Computed values

GGA-PBEsol gives In4AlP5 (Imm2, orthorhombic) a formation energy of -0.3 eV per atom.
PET-OMat-S (machine-learned potential) predicts that Y2Ta2GeSi (P4mm) has a formation energy of -0.6 eV per atom.
HSE06 gives Na4KI5 (Immm) a formation energy of -1.5 eV per atom.
HSE06 gives ZnInGa3 (Cm, monoclinic) a formation energy of 0.0 eV per atom.
LDA gives lithium phosphate (Li3PO4) (P-3m1, trigonal) (remark: doubtful: it includes the strain energy of another functional's geometry) a formation energy of -2.7 eV per atom. Measurements on Li3PO4 (phase not stated) find a formation enthalpy of -2095.8 kJ/mol (298.15 K).
SOGGA predicts that Sn4Ge7C (P3m1) has a formation energy of 0.4 eV per atom.
GGA-PBEsol predicts that In4AlPAs4 (I-4m2, tetragonal) has a formation energy of -0.2 eV per atom.
GGA-PBEsol predicts that In3Al4As7 (R3m, rhombohedral) has a formation energy of -0.3 eV per atom.
WC gives Au3NbSe2STe (Cm) (remark: doubtful: it includes the strain energy of another functional's geometry) a formation energy of -0.3 eV per atom.
LDA gives Mo3Al5 (Cmmm) (remark: doubtful: it includes the strain energy of another functional's geometry) a formation energy of -0.2 eV per atom.
PET-OMAD-S (machine-learned potential) predicts that LaAgCdP2 (P3m1, trigonal) has a formation energy of -0.7 eV per atom.
GGA-PBEsol predicts that SnGe3 (Imm2) has a formation energy of 0.1 eV per atom.
HSE06 gives CGe2Si5 (I-42m, tetragonal) a formation energy of 0.1 eV per atom.
HSE06 gives InGaBi2O8 (P-1, triclinic) a formation energy of -1.1 eV per atom.
r²SCAN gives La2Ni2GaAs (P-6m2, hexagonal) a formation energy of -0.8 eV per atom.
rVV10 predicts that PtAuIn (Imma) (remark: doubtful: it includes the strain energy of another functional's geometry) has a formation energy of -0.2 eV per atom.